Si2GeSn (P-4m2), neutral Si-on-Sn antisite, 32-atom cell
functional: DFT-r2SCAN
mean outward shift of the defect site's first shell of neighbours: -0.174 Å
largest shift of a host atom: 0.175 Å

NiSO (R3m), two-dimensional (2D) nanosheet, 1 monolayer
functional: DFT-HSE06
remark: doubtful
ionization potential: 6.33 eV

SnGeTe₄, two-dimensional (2D) nanosheet
functional: DFT-PBE
work function: 5.07 eV

NaV₂O₄ (sodium vanadium oxide) (P2/m), sodium-site lithium, 1 of 4 replaced
functional: DFT-PBE
substitution energy: -0.51 eV